Simulation summary

Crystal & Space group & Functional & Remark & InSe–AlSe mixing energy (Fm-3m endmembers as reference) [meV per atom] \\
\hline
cubic ordered Al0.25In0.75Se & Pm-3m & MACE-MPA-0 (machine-learned potential) & doubtful: the cell and its end members may not have kept one structure & 34.88 \\